First-principles data

| compound | symmetry | system | functional | remark | result |
|---|---|---|---|---|---|
| BaRuPF | P4/nmm | - | PBEsol+DMFT | - | max. long-lived d moment (PM state) 0.086 μ_B; largest instantaneous d-electron local moment 1.423 μ_B; ratio of the quasiparticle effective mass to the band mass 1.101 |
| LaSiZn | P-6m2 | zinc-site silver (AgZn), substituted fraction x = 1/8 | r²SCAN+SOC | - | DOS near EF (about ±0.4 eV) 0.594 states/eV per atom |
| As4Ca2Ni3Ti | C222 | - | TASK | doubtful: the average over energy may be far from the value at the Fermi level itself, and can even change the other way | DOS near EF (about ±0.4 eV) 0.425 states/eV per atom |
| Al3La3PdSi2 | P31m | - | HISS | - | DOS near EF (about ±0.4 eV) 0.372 states/eV per atom |